Computed values

compound, method, shortest C–Cu bond length between adsorbate and surface [Å], shortest N–Cu bond length between adsorbate and surface [Å], largest C-H bond length inside the adsorbate [Å], C–C bond length in the adsorbate [Å], C–N bond length in the adsorbate [Å], N–H bond length in the adsorbate [Å]
CH₂CNH on Cu(111), rev-vdW-DF2, 1.93, 2.04, 1.10, 1.41, 1.37, 1.03